First-principles data

CuAuSn [I4/mmm], +3% biaxial strain in the (001) plane by PBEsol → average DOS within approximately ±0.2 eV of the Fermi level 0.325 states/eV per atom, mean biaxial stress (tension positive) 2.764 GPa
cubic MgTiNi4 [F-43m, No. 216], on the lattice of MgZrNi4 by LDA → average DOS within approximately ±0.2 eV of the Fermi level 0.736 states/eV per atom
tetragonal Ca2Au5Al2 [P4/mmm, No. 123], +0.5% biaxial strain in the (100) plane by SG4 (remark: doubtful) → average DOS within approximately ±0.2 eV of the Fermi level 0.408 states/eV per atom
simple cubic Sn by rev-vdW-DF2 → average DOS within approximately ±0.2 eV of the Fermi level 0.623 states/eV per atom, VRH shear modulus G 13.69 GPa, polycrystalline Young's modulus (Hill) 37.01 GPa, c44 4.10 GPa, Poisson's ratio (Voigt–Reuss–Hill average) 0.352; vs lab value: Sn (I41/amd): Poisson's ratio 0.33 (293 K, annealed); Sn (tetragonal (white tin), I41/amd): Young's modulus 53 GPa; Sn (tetragonal, I41/amd): shear modulus 20.4 GPa (polycrystal)
monoclinic Ru7Ni [P2/m, No. 10], on the lattice of Fe7Ni by r2SCAN → average DOS within approximately ±0.2 eV of the Fermi level 1.063 states/eV per atom
CrRu3 [Pm-3m] by PBEsol → average DOS within approximately ±0.2 eV of the Fermi level 1.068 states/eV per atom, average Fermi velocity 4.362 10⁵ m/s, VRH shear modulus G 180.4 GPa, polycrystalline Young's modulus (Hill) 456.6 GPa, c11 482.0 GPa, c12 246.2 GPa
rutile WO2, +1% biaxial strain in the (100) plane by HSE06 (remark: doubtful: the run may have ended in a false, metastable or unconverged electronic or spin state) → average DOS within approximately ±0.2 eV of the Fermi level 0.168 states/eV per atom
monoclinic LaRuPbSi [P2_1/m, No. 11], +2% uniaxial strain along [010] by optB88-vdW → average DOS within approximately ±0.2 eV of the Fermi level 0.395 states/eV per atom
monoclinic Sc3S4 [C2/m, No. 12] by LDA → average DOS within approximately ±0.2 eV of the Fermi level 0.309 states/eV per atom
tetragonal Ni2AuZn [P4/mmm, No. 123] by r2SCAN → average DOS within approximately ±0.2 eV of the Fermi level 0.762 states/eV per atom, average Fermi velocity 3.098 10⁵ m/s, spin polarisation in the vicinity of the Fermi level -70.03 %, VRH shear modulus G 67.55 GPa, polycrystalline Young's modulus (Hill) 179.9 GPa, c11 234.9 GPa
rhombohedral Mg2Hg2S3Se [R-3m, No. 166], on the lattice of Mg2Sn2S3Se by r2SCAN → average DOS within approximately ±0.2 eV of the Fermi level 0.169 states/eV per atom
orthorhombic WTe3 [Cmcm, No. 63] by LDA → average DOS within approximately ±0.2 eV of the Fermi level 0.403 states/eV per atom